Computed values

[r²SCAN+rVV10//rev-vdW-DF2] CHCHCHCHCCH adsorbed on W(110) (remark: the same calculation in rev-vdW-DF2 missed its lab check): formation energy referenced to gas-phase CH₄ and H₂ = 3.48 eV
[ωB97M-V/C-PCM//B3LYP-D4] aqueous-phase Si–H bond breaking induced by F⁻ in the SiH(SiH₃)F–H cluster representing Si, plus 3 explicit H2O, etchant conc. 1 M, proceeding associatively (remark: this method missed its lab check): largest free energy barrier at 25 °C measured from the reactants or any preceding minimum = 93.1 kJ mol⁻¹, per-bond log10 TST rate (rate in s⁻¹) for 1 M etchant at T = 25 °C = -3.5
[r²SCAN+rVV10] ZrCl₄ on the (101) surface of α-cristobalite SiO₂ carrying 4.9 NH₂ groups per nm², molecularly adsorbed at 0.61 per nm² (remark: the surface is metastable, as it has a lower form): q_ads (Bader, net) = -0.11 e, ΔE_vac on adsorption = 1.13 eV
[PBE0-D4//rev-vdW-DF2] solid Er2(OtBu)2(C5H5)4, P21/c phase, molecular solid, 2 formula units in each primitive cell (remark: the same calculation in rev-vdW-DF2 missed its lab check on differences between like compounds; melting and decomposition are ignored; this method overstates metal-organics' vapor pressures, on average over tenfold; a very soft mode may overstate the entropy and pressure): decimal logarithm of the saturated vapour pressure in Pa at 25 °C = -7.3, decimal logarithm of the saturated vapour pressure in Pa at 225 °C = 2.8, decimal logarithm of the saturated vapour pressure in Pa at 275 °C = 4.2, decimal logarithm of the saturated vapour pressure in Pa at 325 °C = 5.3, temperature at which the vapour pressure of the solid reaches 1 Torr = 478 K
[LAK on r²SCAN geometries] amorphous ternary oxide containing indium and zinc in a mole ratio of 2 to 1, In atom (bonded to 6 O at 2.14 to 2.28 Å) (the lower in coupling of 2 such), defect-free quenched configuration #6 (remark: such values missed their lab check, which had only other elements; a learned potential made the glass): ¹¹⁵In quadrupolar coupling constant C_Q = -133 MHz
[r2SCAN meta-GGA] Zn segregant at the Ti-terminated Mo(110)/TiN(111) coincidence interface, Γ = 1/0.98 atoms/nm², 14:13 interface supercell, twisted by 0.8°, TiN lattice strained 0.2% and -2.7% (remark: this method missed its lab check; an idealized interface, with no sites tried inside the TiN): Rice-Wang embrittlement energy per solute atom, signed negative for embrittlers and positive for cohesion enhancers, solute ending up on the Mo fracture surface = -0.68 eV, change in work of separation per unit area (solute on the Mo fracture surface) = -0.11 J m⁻²
[RPBE//rev-vdW-DF2] loss of one H atom from adsorbed CH₃CH₂OH to the Ru(0001) surface, leaving CH₂CH₂OH* and H*, at a C₂H₅ precoverage of 4.9 per nm², lateral cell area: 1.02 nm² (remark: the layer has a lower arrangement that the search missed; the search may have missed a lower arrangement of the layer): reverse activation barrier from the separately adsorbed products = 0.78 eV, transition-state level on the energy profile, with the gas-phase reactant as zero = 1.90 eV, transition-state destabilisation relative to the clean surface, both energies referenced to the gas (positive = less stable) = 1.06 eV
[TASK] N on C's site near the interface of nitrided SiO2 on the polar faces of 4H-SiC, interface 1, nitrided SiO₂ against the Si face ((0001)) of 4H-SiC, 6.4 Å into the 4H-SiC (remark: one site in one model; shallow levels aren't counted): charge state stable throughout the bandgap of 4H-SiC = 1 e
[r²SCAN ΔSCF on HSE06 geometries] amorphous InGaZnO₄ with an amorphous SiO₂ overlayer (model #2), O atom (bonded to 1 Si at 1.58 Å and 1 In at 2.05 Å with an angle of 130°; 2.7 Å from the defect's centre; 1.7 Å into the amorphous SiO2 from the interface) at an O vacancy with added 2 F (charge 0; at the interface) in a stack (remark: atoms' shifts narrowly missed their lab check; one small model of the interface): XPS binding-energy shift of O 1s from the same atom's defect-free value = -0.18 eV
[PBEsol ΔSCF on r²SCAN+rVV10 geometries] pristine MgO(100), surface Mg atom (bonded to 5 O, and to N of the adsorbate; 0.2 Å above the adsorbate-free surface's top heavy atom; one of 3 alike) beside intact adsorbed Sn(NMe2)4, coverage 0.71 × 10¹⁴ cm⁻² (remark: its lab check passed, but had no case like this): Mg 2p3/2 BE shift from the substrate signal = 0.33 eV
[ωB97X-D3(BJ)] gas-phase ligand exchange Sc(Me-amd)3 + AlH3 → ScH(Me-amd)2 + AlH2(Me-amd), Me-amd: N,N'-dimethylacetamidinate: r(Sc–N) of the reacting bond in the first reactant = 2.18 Å, Mayer bond index for the Sc-N bond that reacts in the first reactant = 0.99, q_Hirshfeld(Sc) in the first reactant = 0.50 e, separation between the Al and H atoms of the second reactant's reacting bond = 1.59 Å, Al–H Mayer bond order in the second reactant (reacting bond) = 0.95, Hirshfeld atomic charge q(Al) in the second reactant = 0.49 e
[r2SCAN meta-GGA] gallium arsenide (GaAs) (F-43m, #216), gold on the gallium sublattice at the As-core 90° Shockley partial dislocation, Burgers vector 1/6⟨112⟩, line along ⟨110⟩, glide plane (111), core structure: glide set, with the double-period reconstruction, one defect per 16.0 Å of line (remark: this method missed its lab check in Si; includes the potential of a charged line, which depends on the cell): binding energy to the dislocation (positive = attractive) at a Fermi level 0.2 eV above the VBM = 1.13 eV, binding energy to the dislocation (positive = attractive) at a Fermi level 0.82 eV above the VBM = 1.28 eV
[r²SCAN on HSE06 geometries] β-Ga2O3 (C2/m), vacancy of O next to a vacancy of O, charge +1, spin 1/2, on the O site with 3 Ga at a mean 1.91 Å and the O site with 3 Ga at a mean 1.87 Å, about C1 symmetry, nucleus: O with 4 Ga at 1.91 to 2.08 Å, 4.23 Å from the atom with the most spin (remark: this charge is never the stable one): ¹⁷O CQ = -2.60 MHz, spin-up minus spin-down electron count in the atom's Voronoi cell = 0.029 electrons
[HISS] monoclinic ZrO₂, C on the O site (C_{O}), O site type: 3 × Zr at mean 2.09 Å, spin polarization 1 μB at q = +5 and 0 μB at q = +4, metastable minimum used for q = +4 (remark: it has rearranged away from the named sites; one charge is never the lowest (negative U)): ΔQ (+5/+4) = 3.34 amu^½ Å, maximum atomic displacement between charge states +5 and +4 = 0.35 Å
[HSE06 hybrid DFT] Sc,W-codoped polar orthorhombic ZrO₂ (Pca2₁) with 6.25% Sc and 3.12% W on the cation sites, no applied stress, one SQS realization with cell contents Zr₂₉Sc₂WO₆₄ (remark: not checked against measurements): lattice constant a = 5.267 Å, b lattice parameter = 5.046 Å, c = 5.077 Å
[r²SCAN with half a core hole] In-Ga-Zn oxide (amorphous, 4:1:1 metal atomic ratio), O atom (neighbours In at 2.19 Å (which has 5 O), In at 2.25 Å (5 O), In at 2.29 Å (5 O), In at 2.32 Å (6 O); 1.68 Å from the defect) at an O vacancy (charge +2; the missing O was bonded to 4 In; nearest metals In at 2.0 Å, In at 2.3 Å, In at 2.5 Å, In at 2.6 Å and In at 3.1 Å), spectrum broadened by 1 eV, photon energies calibrated using the experimental ZnO peak (remark: not checked against measurements; a learned potential made the glass; includes a lasting rearrangement of the glass): X-ray absorption cross-section σ at O K-edge peak 1 of 3 = 1.34 Mb, O K-edge XANES peak height (absolute cross section, 2nd of 3 peaks) = 0.88 Mb, O K-edge XANES peak cross-section (peak 3 of 3) = 0.49 Mb
[RPBE//rev-vdW-DF2] reaction Ni(acac)2* → Ni(CH3C(O)CHC(CH2)O)(acac)* + H* on Ni/Si-terminated NiSi(010) (axes b < a < c), acac: acetylacetonate (remark: the barrier may be far too high, as the path may not begin at the reactant's lowest pose; may include a sideways shift of the top layer, which this method favours): transition-state energy relative to the adsorbed reactant = 1.03 eV
[DFT-LDA] 2D SnGeSeTe sheet with the SnS prototype structure, Ge and Se on the upper face and Sn and Te on the lower face, initialized with a polar distortion and relaxed (remark: not checked against measurements; another form is lower than the polar one): lattice constant along the armchair (AC) axis = 4.467 Å, in-plane lattice constant along zigzag = 4.147 Å, height difference h between the uppermost and lowermost atomic planes = 2.80 Å, off-center displacement of the metal ions along the armchair axis = 0.344 Å, voltage of the top-side vacuum with respect to the bottom-side vacuum = -0.353 V
[DD-r²SCAN] tetragonal TiSrO₃ (I4/mcm, #140), Ag on the Ti site (Ag_{Ti}), total magnetic moment 1 μB for q = 0 and 2 μB for q = -1 (remark: one charge is never the lowest (negative U); depends on the cell's size; may include a distortion of the host itself; from an extrapolated curve; such barriers missed their lab check, and real ones can be far lower): classical hole trapping barrier from configuration-coordinate potential energy curves, defect charge -1 before capture = 0.00 eV
[HSE06 ΔSCF on r²SCAN+rVV10 geometries] hydroxyl-covered anatase TiO₂(001) with a terminal OH density of 4.7 × 10¹⁴ cm⁻², surface O atom (bonded to H and 2 Ti; 0.9 Å below the adsorbate-free surface's top heavy atom) beside the adsorbed product of the step OH* + MeSO3H → O3SMe* + H2O, coverage 0.78 × 10¹⁴ cm⁻² (remark: its lab check passed, but had no case like this; the real surface's full reconstruction is left out; the product may have lower forms): O 1s core ionization energy (relative to the vacuum level of the surface with no adsorbate, calibrated using one experimental peak) = 536.92 eV, O 1s BE shift from the substrate signal = 1.16 eV
[CCSD(T)//ωB97X-D3(BJ)] gas-phase dissociative ionization e⁻ + InMe2(iBu) → InMe2 + iBu⁺ (rearranged) + 2 e⁻ (remark: not checked against measurements): thermodynamic threshold energy at 0 K = 9.23 eV
[DFT (PBEsol)] Al (Fm-3m, #225), Au–vacancy pair moving on the Al sublattice, path: the lowest for long-range travel: barrier height for migration = 0.55 eV
[G0W0@ωB97X-D3(BJ)//ωB97X-D3(BJ)] gaseous SiH3(NCO), name: (isocyanato)silane (remark: not checked against measurements): negative of the energy of occupied level 6 relative to vacuum, counted from the highest, degenerate levels grouped = 20.8 eV, negative of the energy of occupied level 7 relative to vacuum, counted from the highest, degenerate levels grouped = 29.3 eV, negative of the energy of occupied level 8 relative to vacuum, counted from the highest, degenerate levels grouped = 34.0 eV
[DD-r²SCAN] wurtzite GaN (P6₃mc, #186), H–N complex (Hᵢ–Nᵢ), total magnetic moment 0 μB for q = +2 and 1 μB for q = +1 (remark: a lower electronic state was found; the pair isn't bound at some charges; such values missed their lab check): photon energy of vertical emission on electron capture at charge +2, if radiative = 2.42 eV, E_abs for hole photoemission to the valence band from q = +2 (vertical) = 1.27 eV
[r²SCAN on HSE06 geometries] monoclinic HfO₂, Si–W complex (Si_{Hf}–W_{Hf}), charge -2, spin 1, about C1 symmetry, nucleus: O with 3 Hf at 2.04 to 2.15 Å, 2.76 Å from the atom with the most spin (remark: may be spin-contaminated): ¹⁷O CQ = 1.81 MHz, spin-up minus spin-down electron count in the atom's Voronoi cell = 0.054 electrons
[r²SCAN+rVV10 with HSE06 band edges] GaAlSb2 (P-4m2), Ni on Ga's site, an ordered alloy (remark: spin-orbit coupling matters here, and is left out; less sure for a partly filled d or f shell; a charge may not be stable; this method missed its lab check): (1-/2-) charge transition level above the VBM = 1.01 eV, (1-/2-) charge transition level below the CBM = 0.08 eV
[RPBE//rev-vdW-DF2] the reaction SiHCl3* → SiHCl2* + Cl* on Si-terminated tetragonal MoSi2(112) precovered with 4.0 N(CH3)2 per nm², 1.24 nm² cell (remark: not checked against measurements): ΔE_rxn (species adsorbed separately) = 0.95 eV
[HISS] interstitial O atom close to the interface between SiO₂ and Si(001) (model no. 2), 8.2 Å into the Si from interface 2, bonded to 2 Si at charge 0, Fermi level at the VBM of Si, against O2 molecules (remark: one site in one model; not checked against measurements): E_form(q = 0) = -2.97 eV
[BEEF-vdW + harmonic transition-state theory on rescaled rev-vdW-DF2 geometries and vibrations] outward diffusion of F at the Sc-terminated ScSi(010) surface, axes c < a < b, 1.7 F atoms/nm², from its most stable site 2.15 to 4.3 Å deep to that up to 2.15 Å deep (remark: not checked against measurements): lg(k/s⁻¹) at 200 °C = -5.6, lg(k/s⁻¹) at 300 °C = -2.3, lg(k/s⁻¹) at 400 °C = 0.0
[PBEsol + non-self-consistent spin-orbit coupling on rescaled r²SCAN geometries] RhSi (Pnma), free-standing 0.84 nm diameter [001] nanowire, 26 atoms per repeat, as Rh13Si13 (remark: partly reconstructed from the ideal cut): density of states at the Fermi level = 0.739 states/(eV atom)
[PBEsol ΔSCF on r²SCAN+rVV10 geometries] Co(0001) (clean surface), F atom (in F2S; bonded to S; one of 2 alike) of reacted SF4 (split into F2S (on Co) and 2 × F (on Co)), coverage 1.19 × 10¹⁴ cm⁻² (remark: its lab check passed, but had no case like this; other products may be lower): binding energy of the F 1s photoemission line (zero at the Fermi level, calibrated using one measured line) = 684.43 eV
[r2SCAN meta-GGA] near-interface C_O plus H in an a-Al₂O₃/a-In₃GaZn₂O₈ stack, 5.3 Å deep in a-In₃GaZn₂O₈, measured from interface 1 (remark: one site in one model; the passivant doesn't stay bonded at the defect; its depth differs with its charge; this method missed its lab check): O–H bond length in charge state +7 = 0.992 Å, oxygen–hydrogen harmonic stretching wavenumber, charge state +7 = 3175 1/cm, anharmonic O-H stretch wavenumber, charge state +7 = 2818 1/cm, harmonic ν̃(O–D) for defect charge +7 = 2311 1/cm, ν_anh(O-D), charge +7 = 2126 1/cm